When Zn solute atom in the Σ7 (321)/[$\bar{1}$11] symmetric tilt GB in face-centred cubic Ir (substituting for Ir 1.4 Å from the boundary plane, one solute atom per 0.83 nm²) is calculated with r2SCAN meta-GGA (remark: this method missed its lab check), the E$_{seg}$ vs. substitutional solute in bulk Ir (E$_{seg}$ < 0: segregation favored) is -0.08 eV.
We ran DD-PBE0 on HSE06 geometries on Mg on Hf's site next to Si on Hf's site in HfZrO4 in Pc (polar orthorhombic phase, Hf and Zr in alternate (001) planes, charge -1, spin 1/2, about C1 symmetry, nucleus: Hf with 7 O at 2.04 to 2.20 Å, 2.04 Å from the atom with the most spin) (remark: this charge is never the stable one; the isotropic part lacks core polarization) and found that its ¹⁷⁷Hf Fermi contact hyperfine interaction is -25.2 MHz and its axial part (A∥ − A$_{iso}$)/2 of the ¹⁷⁷Hf hyperfine tensor is 0.53 MHz.
We ran HSE06 ΔSCF on r²SCAN+rVV10 geometries on a surface N atom (bonded to 2 H and Si, and to Cr of the adsorbate; donating an H bond to N; level with the adsorbate-free surface's top heavy atom) beside the adsorbed product of the step Cr(CO)6 → Cr(CO)5* + CO on Si$_{3}$N$_{4}$(0001) (β phase, NH$_{2}$: 6.0 nm⁻², NH: 6.0 nm⁻²) (coverage 0.67 per nm²) (remark: its lab check passed, but had no case like this; the product may have lower forms) and found that its E$_{B}$(N 1s) (adsorbate-free surface E$_{vac}$ = 0, calibrated to one experimental line) is 402.38 eV and its N 1s binding energy shift relative to the substrate peak is 1.95 eV.
When the Cd$_{\mathrm{Ta}}$ defect in TaC in Fm$\bar{3}$m is calculated with RPBE on r²SCAN geometries (remark: not checked against measurements), the Cd impurity formation energy, referenced to bulk Cd and bulk Ta is 5.25 eV.
We ran r²SCAN+rVV10 on polar orthorhombic (Pca21) Hf0.25Zr0.75O2 with La on 6.25% of the cation sites and compensating vacancies on 1.56% of the O sites (stress-free, one quasi-random Zr23Hf7La2O63 cell, uniform polarization reversal through the tetragonal structure) and found that its average relative displacement of anions and cations on polarization reversal is 0.519 angstrom and its effective charge of an anion over its travel is -1.96 e.
When the wet-etch reaction in which HF in water breaks the Si-Si bond of silicon modeled as a SiF$_{3}$-SiH(SiH$_{3}$)$_{2}$ cluster (3 further explicit waters, etchant at 1 mol/L, associative path) is calculated with ωB97M-V/SMD//B3LYP-D4 (remark: this method missed its lab check; the change with temperature is unreliable; B3LYP-D4 and ωB97M-V disagree, so the saddle may be misplaced; a lower path may exist), the maximum Gibbs energy rise from the reactants or any minimum to a later transition state at 80 °C is 92.5 kJ/mol and the log10 of the Eyring rate constant per bond (s⁻¹) at 80 °C and 1 M etchant is -0.8.
When the reaction H2* → 2 H* on Si-terminated C54-TiSi2(111) precovered with 17.6 H per nm² (1.36 nm² cell) is calculated with r²SCAN+rVV10//rev-vdW-DF2 (remark: the same calculation in rev-vdW-DF2 missed its lab check on clean surfaces' barriers; the surface itself rearranges; the layer has a lower arrangement that the search missed; the barrier may be too high, as the path starts above the reactants' lowest state; the layer rearranges into a higher form than its reference, and a lower one may exist; the search may have missed a lower arrangement of the layer; may include a further rebuilding of the surface; DFT didn't follow the whole path), the activation energy from the adsorbed reactant is 0.56 eV and the reverse activation barrier from the separately adsorbed products is 1.09 eV.
We ran rev-vdW-DF2 on an ordered monolayer of the carboxylic acid C5H10O2 (R-COOH → RCOO* + H*, R = butyl, H* on a surface anion) on alpha-phase Al$_{2}$O$_{3}$ with a clean exposed (1$\bar{1}$02) plane (2.74 molecules per nm², 2 per cell) (remark: not checked against measurements) and found that its reaction energy per molecule relative to the uncoated surface and gas-phase molecules (negative = favorable) is -3.20 eV and its reaction energy per unit area relative to the uncoated surface and gas-phase molecules (negative = favorable) is -8.8 eV/nm².
We ran DD-PBE0 on HSE06 geometries on F$_{\mathrm{O}}$–La$_{\mathrm{Hf}}$ in monoclinic HfO$_{2}$ (charge -1, spin 1/2, on the O site with 3 Hf at a mean 2.08 Å, about C1 symmetry, nucleus: La with 6 O at 2.22 to 2.43 Å and 1 F at 2.34 Å, part of the defect, 4.23 Å from the atom with the most spin) (remark: this charge is never the stable one) and found that its N↑ − N↓ in the atom's Voronoi cell is 0.000 electrons.
We ran r²SCAN with HSE06 band edges on the Gd$_{\mathrm{Ga}}$ defect in ordered Ga$_{0.875}$Al$_{0.125}$As in F$\bar{4}$3m (an ordered alloy, on the 24g site with 4 As neighbours at a mean 2.46 Å, in the growth that favours it most, with chemical potentials relative to the elements of -3.61 eV for Gd and -0.9 eV for Ga) (remark: the guest's 4f shell is frozen; not checked against measurements) and found that its formation energy E$_{f}$ of the defect with charge +2 for a Fermi level at the top of the valence band is 3.17 eV, its formation energy E$_{f}$ of the defect with charge 0 for a Fermi level at the top of the valence band is 2.42 eV and its defect formation energy at mid-gap is 2.42 eV.
We ran ωB97M-V/C-PCM//B3LYP-D4 on Ge–Si oxidation by ClO⁻(aq) in SiGe modeled as the GeH(SiH$_{3}$)$_{2}$-SiH$_{3}$ cluster (3 further explicit waters, etchant at 1 mol/L, multistep oxidation) (remark: this method missed its lab check) and found that its Gibbs energy change ΔG for forming the prereaction complex from the separated reactants at 25 °C is 36.6 kJ/mol, its relative Gibbs energy of TS1 (Si-O formation, 25 °C, separated reactants taken as zero) is 40.7 kJ/mol, its ΔG(INT) vs. separated reactants (bond intact, 25 °C) is 37.8 kJ/mol, its Gibbs energy of the second transition state relative to the separated reactants (Ge-O forms, Ge-Si breaks and O-Cl breaks, 25 °C) is 50.8 kJ/mol and its free energy of the product complex with respect to the isolated reactants at 25 °C is -382.8 kJ/mol.
When the reaction SiH3N(CH3)2* → SiH2N(CH3)2* + H* on Si/Ti-terminated Ti5Si3(0001) is calculated with harmonic transition-state theory on r²SCAN+rVV10//rev-vdW-DF2 (remark: the same calculation in rev-vdW-DF2 missed its lab check on barriers; run without spin, with rev-vdW-DF2's change with spin added; the program warned about an electronic state; it probably has a faster way to split), the decadic logarithm of the forward rate coefficient in s⁻¹ at 200 °C is 9.8, the decadic logarithm of the forward rate coefficient in s⁻¹ at 300 °C is 10.4, the decadic logarithm of the forward rate coefficient in s⁻¹ at 400 °C is 10.9, the log10 of the backward rate constant in site⁻¹ s⁻¹ at 300 °C and unit coverages is -1.0 and the log₁₀ of the surface reaction probability per collision from the gas phase at 300 °C is 0.0.
We ran PW6B95-D3(BJ)//ωB97X-D3(BJ) on the reactant complex of the gas-phase oxidative addition Ru(dmbd)(CO)2 + HBr → RuH(dmbd)Br(CO)2 (singlet; dmbd: 2,3-dimethylbutadiene) (remark: not checked against measurements) and found that its enthalpy relative to the separated reactants at 298 K is -45.9 kJ/mol.
We ran r²SCAN ΔSCF on r²SCAN+rVV10 geometries on an N atom (in C6H12NSi2; bonded to 2 Si, and to 3 Ti of the surface) of reacted SiMe3(NHSiMe3) (split into C6H12NSi2 (on Ti) and 7 × H (on Ti)) on clean Ti(0001) surface (coverage 0.84 per nm²) (remark: not checked against measurements; other products may be lower) and found that its core-level N 1s binding-energy shift (relative to N bonded to H and 2 Si in gaseous SiMe3(NHSiMe3), after adding the adsorbate-free surface's work function) is -1.25 eV, its initial-state part of the N 1s shift (relative to N bonded to H and 2 Si in gaseous SiMe3(NHSiMe3), after adding the adsorbate-free surface's work function) is 1.86 eV and its final-state (screening) part of the N 1s shift (relative to N bonded to H and 2 Si in gaseous SiMe3(NHSiMe3), after adding the adsorbate-free surface's work function) is -3.11 eV.
We ran DD-r²SCAN on interstitial O in β-Ga2O3 in C2/m (net spin 0 μB at charge 0 and 1 μB at charge -1, in a metastable form at charge 0) (remark: a lower electronic state was found; one charge is never the lowest (negative U); from an extrapolated curve; such values missed their lab check) and found that its Franck–Condon relaxation energy in charge state -1 after a vertical transition from charge state 0 is 5.09 eV.
We ran LAK ΔSCF on r²SCAN geometries on an In atom (neighbours O at 2.05, 2.08, 2.16, 2.22 and 2.24 Å; nearest metal Ga at 3.12 Å) in In-Ga-O in the amorphous phase (In:Ga at. ratio 2:1) (defect-free, quenched sample 5) (remark: not checked against measurements; a learned potential made the glass) and found that its In 3d chemical shift in binding energy, referenced to the average of all In sites in the defect-free film is 0.22 eV.
We ran r2SCAN meta-GGA on Cr_Al at the Σ3 (111)[1$\bar{1}$0] STGB in CsCl-type RuAl (most stable site, one solute atom per 0.62 nm²) and found that its solute-to-nearest-Ru distance for the Cr solute is 2.34 angstrom, its solute-to-nearest-Al distance for the Cr solute is 2.94 angstrom, its net Bader charge of the Cr solute is 0.82 e, its Hirshfeld magnetic moment on the Cr solute atom is 0.00 μ_B and its V$_{Voronoi}$ of the Cr solute is 13.8 Å3.
We ran optB88-vdW//rev-vdW-DF2 on SiH$_{3}$Cl* → SiH$_{3}$* + Cl* on the Si-terminated tetragonal WSi$_{2}$(112) surface with 4.8 CH$_{3}$/nm² preadsorbed (1.24 nm² cell) (remark: the same calculation in rev-vdW-DF2 missed its lab check on clean surfaces' barriers; the barrier may be too high, as the path starts above the reactants' lowest state; the surface itself rearranges; the layer rearranges into a higher form than its reference, and a lower one may exist; DFT didn't follow the whole path; it binds differently on the clean surface) and found that its transition-state destabilization relative to the clean surface, both energies referenced to the gas (positive = less stable) is 1.28 eV.
When S$_{\mathrm{C}}$–C$_{\mathrm{i}}$ in 4H-SiC in P6$_{3}$mc (on the hexagonal site of C, net spin 1 μB at charge +1 and 0 μB at charge 0, in a metastable form at charge 0) is calculated with HISS (remark: such values missed their lab check), the vertical PL energy, conduction band electron captured by the defect at q = +1 is 1.10 eV, the vertical excitation energy from the defect level to the CBM, initial charge state 0 is 2.37 eV, the E$_{em}$ for hole capture at q = 0 (vertical, if radiative) is 1.31 eV and the vertical optical transition energy for hole ionization at q = +1 is 2.58 eV.
We ran PBEsol at r²SCAN's lattice on As$_{\mathrm{N}}$–B$_{\mathrm{Ga}}$ in GaN (charge +4, C1 symmetry) (remark: further local modes may be missing) and found that its mean B–N distance (defect B to 2 N neighbours) is 1.461 angstrom.
When Y-doped polar orthorhombic HfO$_{2}$ (Pca2₁) with Y on 12.5% of cation sites and charge-compensating vacancies on 3.12% of O sites ((111) film at +2% biaxial strain, one quasi-random Hf28Y4O62 cell, uniform polarization reversal with the polar and spacer layers swapping roles) is calculated with r2SCAN meta-GGA (remark: the same calculation in r2SCAN+rVV10 missed its lab check; real films switch at far lower fields), the intrinsic coercive field from the maximum slope of the switching path, forward is 4.4 MV/cm and the backward-switching intrinsic E$_{c}$, from the steepest gradient of the energy–polarization path is 1.6 MV/cm.
We ran r²SCAN+rVV10 on gadolinium-doped GaN, hexagonal BN-like polymorph with planarity enforced, 33.3% cation-site doping (clamped to the wurtzite phase's (0001) plane at 0% biaxial strain, one quasi-random Ga32Gd16N48 cell) (remark: not checked against measurements) and found that its lattice parameter a is 3.404 angstrom and its cell length c is 5.328 angstrom.
We ran r2SCAN meta-GGA on an O atom (bonded to 3 In and 1 Zn; 3.24 Å from the defect) at an O vacancy (charge +2; the missing O was bonded to 3 In; nearest metals In at 1.9 Å, In at 2.2 Å, In at 2.5 Å, In at 3.0 Å and In at 3.2 Å) in amorphous In-Zn oxide (In:Zn = 2:1) (remark: such values missed their lab check; a learned potential made the glass) and found that its nuclear quadrupole coupling constant C_Q of ¹⁷O is -2.15 MHz and its η$_{Q}$ is 0.51.
We ran binary-encounter-Bethe (BEB) theory on G0W0 levels//ωB97X-D3(BJ) on gaseous NCl2Br (name: bromodichloroamine) (remark: this method missed its lab check) and found that its maximum of the total ionization cross section σ$_{ion}$(E) for electron collisions is 12.7 Å².